a-HfO2 (6.7 OH/nm²), acetone adsorbed, 1.19 nm² cell, gas at 10 Pa by transition-state theory on optB88-vdW//r2SCAN+rVV10 (remark: not checked against measurements; one patch of a glass that a learned potential made) => log10 of the equilibrium fractional coverage by the intact molecule at 250 °C, ignoring reactions -3.4